With r2SCAN+rVV10, we obtain for one Cr atom on a free-standing h-BN monolayer with a four-atom vacancy (one B atom plus its three nearest neighbors removed) (relaxed adsorption geometry) a Bader effective charge of Cr, positive for electron loss of 0.82 e, a Hirshfeld moment on Cr of 3.96 Bohr magnetons, a total magnetisation of 4 Bohr magnetons and a shortest chromium–boron distance of 2.31 Å.

With r2SCAN+rVV10, we obtain for Cr adatom on free-standing graphene with a H-passivated six-atom pore (one ring missing), one H on each of the 6 rim atoms (relaxed adsorption geometry) a Bader effective charge of Cr, positive for electron loss of 0.44 e, a Hirshfeld moment on Cr of 5.12 Bohr magnetons, a total magnetisation of 6 Bohr magnetons and a shortest chromium–carbon distance of 2.40 Å.

With DFT-r2SCAN, we obtain for Cr on Ru's site at the top of the slip by [001] on (110) in RuAl (space group Pm-3m) (remark: this method probably overstates the magnetism) a Q_Bader(Cr), site nearest the fault plane of 0.31 e, a nearest-neighbor distance of Cr on the site nearest the fault plane of 2.516 Å, a Bader charge on Cr in the bulk-like region far from the fault of 0.26 e and a nearest-neighbor distance of Cr far from the fault of 2.658 Å.

With r2SCAN+rVV10, we obtain for single Cr atom on freestanding 1H-WSe₂ monolayer with one Se vacancy in the top Se layer (adsorption minimum, atom coming from beneath the sheet) a Bader effective charge of Cr, positive for electron loss of 0.73 e, a Hirshfeld moment on Cr of 4.61 Bohr magnetons, a total magnetisation of 6 Bohr magnetons, a shortest chromium–selenium distance of 2.52 Å and a shortest chromium–tungsten distance of 3.20 Å.

Calculations on Cr single atom on a free-standing 1H-MoSe₂ monolayer with a single O-for-Se substitution in the top Se layer (in its adsorbed configuration, reached from the upper face) with r2SCAN+rVV10 yield a Bader effective charge of Cr, positive for electron loss of 0.70 e, a Hirshfeld moment on Cr of 4.70 Bohr magnetons, a total magnetisation of 6 Bohr magnetons, a shortest chromium–oxygen distance of 2.05 Å, a shortest chromium–selenium distance of 2.66 Å and a shortest chromium–molybdenum distance of 2.98 Å.

With r2SCAN (VASP), we obtain for an interstitial chromium atom at an extrinsic-type stacking fault lying in the (111) plane of germanium (space group Fd3̄m) (q = +1) a Cr Bader charge (most energetically favorable site at or next to the fault plane) of 0.8 e, a closest chromium–germanium contact at the energetically preferred site in or adjoining the fault of 2.685 Å, a Bader charge on Cr in the bulk-like region far from the fault of 0.7 e and a d_min(Cr–Ge) far from the fault of 2.578 Å.